Computed values

DFT-HSE06 predicts that LaAgCdSb2 (P3m1) has an effective mass of electrons of 0.28 mₑ. DFT-PBEsol predicts that Na2CdI4 (Cmmm) (remark: doubtful) has an effective mass of electrons of 0.34 mₑ. optB86b-vdW gives CdSnO3 (R3c) an effective mass of electrons of 0.16 mₑ. DFT-r2SCAN gives Al2NP (Pmn21) (remark: doubtful) an effective mass of electrons of 0.28 mₑ. optPBE-vdW predicts that MgZnIn4O8 (F-43m) has an effective mass of electrons of 0.22 mₑ. DFT-PBEsol predicts that Al3P2As (Pmn21) (remark: doubtful) has an effective mass of electrons of 0.32 mₑ. DFT-r2SCAN gives Al2PAs (P21/m) (remark: doubtful) an effective mass of electrons of 0.21 mₑ. DFT-PBEsol predicts that Li4BaP2 (R-3m) has an effective mass of electrons of 0.41 mₑ. DFT-PBEsol predicts that Li6NO5I (F-43m) has an effective mass of electrons of 0.93 mₑ. DFT-r2SCAN gives InB3N4 (Cm) an effective mass of electrons of 0.39 mₑ. N12 gives TaNbP2O10 (Amm2) an effective mass of electrons of 2.06 mₑ. GAM gives H4SnNI3 (R3) an effective mass of electrons of 0.94 mₑ. DFT-PBEsol predicts that Rb2P5N (Fmmm) (remark: doubtful) has an effective mass of electrons of 0.55 mₑ. mTASK gives Ag4Au2TaNbSe8 (P-4m2) (remark: doubtful) an effective mass of electrons of 1.83 mₑ. DFT-r2SCAN gives SrSn2S3 (I4/mmm) an effective mass of electrons of 0.12 mₑ. DFT-PBEsol gives Ca2Zn3S4Te (R3m) (remark: doubtful: the gap is so narrow that the bands may be inverted) an effective mass of electrons of 0.20 mₑ.